{"compound": "substitutional Cl at the O site in low-density amorphous InGaZnO4 (ρ = 4.75 g/cm³)", "system": "site mean, E_F set to the CBM, μ values = ½E(Cl2) and ½E(O2)", "method": "r2SCAN", "remark": "a learned potential made the glass; not checked against measurements; some of its traps are shallow in r2SCAN, and may ionise in a larger cell", "formation energy of the defect in the -1 charge state [eV]": 1.85}
{"compound": "amorphous SiO2 film surface with an areal OH density of 4.1/nm²", "system": "reaction O-[C3H9Si]* + Hf(OiPr)4 → O-Hf(OiPr)3* + [C3H9Si]OiPr (Hf(OiPr)4 = tetraisopropoxohafnium) at a full inhibitor layer of (dimethylamino)trimethylsilane (bound by SiMe3(NMe2) + H* → SiC3H9* + C2H7N; 2.8 per nm²), less one molecule per cell,, at a gas pressure of 10 Pa, in a 1.45 nm² simulation cell", "method": "transition-state theory on ωB97M-V//r2SCAN+rVV10", "remark": "not checked against measurements; crowded by its periodic images; from a constrained structure, not a true saddle; one patch of a glass that a learned potential made; the slab has a lower form; the top may be a constrained point on the way into the layer; with estimated vibrations", "log10 of the forward rate constant from the adsorbed state (s⁻¹) at 250 °C": 6.3}